Computed values

Task: estimate the DFT (r2SCAN) result for cubic Fe3Se4 (#227) (remark: not the ground state; doubtful).
Answer: lowest zone-centre optic mode frequency (negative when imaginary) -201.8 cm⁻¹

Q: What does OFR2 give for monoclinic Ni3Ag2CuO6 (#12)?
A: The average DOS within approximately ±0.4 eV of the Fermi level is 0.379 states/eV per atom, the spin polarization around the Fermi energy is 63.93 % and the maximum local spin moment is 1.113 Bohr magnetons.

Task: estimate the DFT-PBEsol result for trigonal ordered AlP0.5As0.25Sb0.25 (#156).
Answer: enthalpy of formation -0.37 eV atom⁻¹

Task: estimate the DFT (LDA) result for monoclinic ordered PbZnS1.5Te0.5 (#6) (remark: doubtful: it includes the strain energy of another functional's geometry).
Answer: enthalpy of formation -0.53 eV atom⁻¹

Task: estimate the DFT-PBEsol result for CsRb3As4H4 (P1) (remark: doubtful: it relaxed to a cell whose proportions differ from the given one's by over 8%).
Answer: V/N 25.6 Å³ per atom

Task: estimate the PET-OMAD-S (machine-learned potential) result for orthorhombic AlGaNSb (#26) (remark: without LO-TO splitting).
Answer: maximum zone-center phonon frequency (no LO-TO splitting) 705 cm⁻¹

Task: estimate the r2SCAN+rVV10 result for trigonal Ru2Ni (#164).
Answer: average DOS within approximately ±0.2 eV of the Fermi level 1.340 states/eV per atom, average vF 3.803 10⁵ m/s, direction-averaged Drude plasma frequency 7.596 eV, ħω_p,ab 8.170 eV, unscreened plasma frequency along c 6.292 eV and ρ0λ averaged over transport directions 4.330 10⁻¹⁶ Ω m²

Q: What does DFT (LDA) give for rhombohedral HfZnN2 (#166)?
A: The electron effective mass m* is 0.56 m0.

Task: estimate the RS-DDH result for trigonal ordered In0.25Ga0.75P0.5As0.5 (#156) (at 4 GPa).
Answer: calculated band gap Eg 1.43 eV

Task: estimate the PBEsol0 result for rhombohedral CrRbS2 (#160).
Answer: second-order elastic constant C44 34.17 GPa, maximum local spin moment 3.017 Bohr magnetons, Poisson's ratio νH in the Hill approximation 0.246, longitudinal sound speed in the polycrystalline material 5.352 km s⁻¹, transverse elastic wave velocity in the polycrystal 3.107 km s⁻¹ and Debye characteristic temperature from elastic data 372.9 K

Task: estimate the DFT (r2SCAN) result for monoclinic Ag2BaSiTe2SSe (#8).
Answer: harmonic mean of the directional hole effective masses 0.457 m0 and highest zone-center phonon frequency of the computed cell 502.0 cm⁻¹

Q: What does PET-OMAD-S+D3(BJ) (machine-learned potential) give for rhombohedral ordered AlP0.75As0.25 (#160) (at 6 GPa)?
A: The isotropic average of the lattice thermal conductivity tensor at 300 K is 28.69 W m⁻¹ K⁻¹, the in-plane (⊥ c) lattice thermal conductivity at 300 K is 34.17 W m⁻¹ K⁻¹ and the lattice thermal conductivity (κxx + κyy + κzz)/3 at 300 K with one isotope per element is 28.69 W m⁻¹ K⁻¹.

Q: What does MS-PBEl give for rhombohedral ordered Ga2S0.5Se1.5Te (#160) (remark: doubtful: it includes the strain energy of another functional's geometry)?
A: The enthalpy of formation is -0.29 eV atom⁻¹.

Task: estimate the SevenNet-l3i5 (machine-learned potential) result for hexagonal Ta4SiC2Sb (#187).
Answer: lowest zone-centre optic mode frequency (negative when imaginary) 49.98 cm⁻¹

Task: estimate the DFT-PBEsol result for LiYS2 (P-3m1).
Answer: electron effective mass m* 0.56 m0

Q: What does DFT (r2SCAN) give for ZrW2S5Se (Cm) (remark: doubtful: it includes the strain energy of another functional's geometry)?
A: The enthalpy of formation is -0.99 eV atom⁻¹.